Nb4AuSiC2 (space group P-6m2), N replacing C, 1 out of 8
functional: rMS-RPBEl
electronic density of states near the Fermi level (within about 0.4 eV): 0.468 states/eV per atom

TiNb4TaC6 (space group P1), neutral C vacancy (next to 5 Nb and 1 Ta), 36-atom host supercell
functional: r²SCAN+SOC
electronic density of states near the Fermi level (within about 0.4 eV): 0.327 states/eV per atom

MgAl2O4 spinel (space group Fd-3m)
functional: DFT-HSE06
longitudinal sound speed in the polycrystalline material: 9.830 km/s
vt (polycrystal): 5.467 km/s
Debye temperature (elastic): 858.4 K
observed: longitudinal speed of sound = 9730 m/s (spinel, polycrystal), transverse speed of sound = 5.65 km/s (spinel, isotropic polycrystalline average), Debye temperature = 862 K (spinel, single crystal, 298 K, from elastic constants, natural, ordered)

Ti2TaAl9 (space group P-1), Si replacing Al (site 3 of 4), 1 out of 18
functional: PET-MAD-S 1.6 (machine-learned potential)
ΔE_sub: 0.10 eV

Hf2Ta2Se7Te (space group Pm), neutral Ta vacancy (site 2 of 2), 24-atom host supercell
functional: HISS
electronic density of states near the Fermi level (within about 0.4 eV): 0.220 states/eV per atom

MoPtPd (110) surface (space group Imm2), d_slab = 11.2 Å
functional: DFT-PBEsol
specific surface energy: 2.30 J/m²

Sc5TiIn6 (space group Immm)
functional: DFT-PBEsol
lowest zone-center optical phonon frequency (negative if imaginary): 73.63 cm^-1

Ru2Al3 (110) surface (space group I4/mmm), d_slab = 6.5 Å
functional: r²SCAN+rVV10
computed band gap Eg: 0.00 eV

PtPd12Sn3 (space group P4/mmm), neutral Pd vacancy (site 3 of 5), 32-atom cell, from the pure elements
functional: vdW-DF2
remark: doubtful: it includes the strain energy of another functional's geometry
E_f: -0.28 eV

ordered Cd0.8Hg0.2Te (space group Cm)
functional: Stillinger-Weber (force field)
volume: 33.9 Å3/atom

LaCu2 (100) surface (space group I4_1/amd), d_slab = 11.9 Å
functional: DFT-HSE06
electron work function: 3.09 eV

RhCu5 (space group R32)
functional: MACE-MPA-0 (machine-learned potential)
remark: without LO-TO splitting
highest optical phonon frequency at Γ: 239 cm^-1

L21 ScCu2Ga, Lu replacing Sc, 1 out of 8
functional: rev-vdW-DF2
electronic density of states near the Fermi level (within about 0.4 eV): 0.345 states/eV per atom

LaMnRuP2 (space group I-4m2), (100) surface, 8.0 Å film
functional: DFT-HSE06
net magnetic moment μ: 0.64 Bohr magnetons per atom

GeBiTe3 (space group P-31m), 2D form, 1-layer
functional: rVV10
conduction band minimum below the vacuum level: 4.52 eV

FeAl3 (001) surface (space group P4_2/mnm), d_slab = 9.4 Å
functional: DFT-r2SCAN
mean nearest-neighbour distance: 2.327 Å
film thickness t from the outermost nuclear positions: 8.847 Å
separation of the closest pair of atoms: 2.299 Å

Sc2In2AlGa2N7 (space group Cm)
functional: DFT-r2SCAN
remark: doubtful: the cell and its end members may not have kept one structure
E_mix (ref. Sc2In2Ga3N7 and Sc2In2Al3N7, both Cm): 2.069 meV/atom

MgZr3Ti2 (space group P4/mmm), neutral Mg vacancy, 24-atom cell, from the pure elements
functional: DFT-PBEsol
E_f: 1.76 eV

La3In2Ge (10-10) surface (space group P-3m1), d_slab = 14.0 Å
functional: DFT-PBEsol
computed band gap Eg: 0.00 eV

rocksalt SnSe, Cr replacing Sn, 1 out of 16
functional: MGGAC
computed E_LUMO − E_HOMO: 0.000 eV

Si8Ge3Sn5 (space group P1), Pb substituting for Sn (next to 1 Ge and 3 Si), 1 in 10
functional: DFT-HSE06
computed max. energy gap near EF: 0.591 eV
computed E_LUMO − E_HOMO: 0.591 eV

ScCoCuIn (space group F-43m), neutral Co on the In site, 32-atom cell, chemical potentials of the pure elements
functional: DFT-r2SCAN
E_f: 1.27 eV

Zn7S5SeTe (space group R3m), neutral S self-interstitial, 42-atom cell, chemical potentials of the pure elements
functional: DFT-HSE06
remark: doubtful: it includes the strain energy of another functional's geometry
E_f: 1.51 eV

ordered RuGe0.5Si0.5 (110) surface (space group Fm-3m), d_slab = 8.4 Å
functional: DFT-HSE06
remark: doubtful: it includes the strain energy of another functional's geometry
specific surface energy: 1.70 J/m²

trirutile Ta2VO6, S replacing O (site 2 of 2), 1 out of 24
functional: OFR2
remark: not the ground state
net magnetic moment of the simulation cell (spin only): 12 μ_B
largest on-site spin moment: 2.454 μ_B

In3Ga2P4Sb (11-20) surface (space group R3m), d_slab = 8.2 Å
functional: PET-OMAD-S (machine-learned potential)
specific surface energy: 0.52 J/m²

NpO2F2 (space group R-3m), 2D form, thickness of 2 layers
functional: DFT-HSE06
computed band gap Eg: 3.57 eV

CaPb2Br6, neutral Br vacancy (next to 1 Ca and 2 Pb) in a sheet, 27-atom host supercell
functional: r²SCAN+rVV10
remark: doubtful
IP: 5.14 eV

Sr2PdAg (space group P4/mmm), Mg replacing Sr, 1 out of 16
functional: DFT-r2SCAN
ΔE_sub: 0.43 eV

Zn3Se2Te (space group P3m1), neutral H interstitial defect, 48-atom cell, chemical potentials of the pure elements
functional: DFT-r2SCAN
remark: doubtful
E_f: 2.10 eV

Co2NiAg (space group P4mm)
functional: MACE-MPA-0 (machine-learned potential)
G_Hill: 66.31 GPa
VRH-averaged elastic modulus E: 173.4 GPa
stiffness matrix element C11: 287.4 GPa
stiffness matrix element C12: 60.94 GPa
stiffness matrix element C13: 122.4 GPa
stiffness matrix element C33: 177.4 GPa

Ta4W3Mo4 (100) surface (space group C2/m), d_slab = 14.3 Å
functional: SG4
electron work function: 3.78 eV